Calculations on MgZnO2:Si (Pmc2₁, No. 26) with Si substituting for 3.12% of the Zn (6.6×10²⁰ cm⁻³) (periodically doped ordered alloy, neutral impurities, r2SCAN cell parameters from before doping, excluding SOC) with LAK on r2SCAN geometries (remark: the same calculation in HSE06 missed its lab check) yield a theoretical change in the band gap (undoped host with as many electrons in jellium) of -0.011 eV, a rise of the absorption edge (undoped host with as many electrons in jellium) of 1.085 eV, an optical effective mass (undoped host with as many electrons in jellium) of 0.504 m_e and a unscreened plasma energy (undoped host with as many electrons in jellium) of 1.90 eV.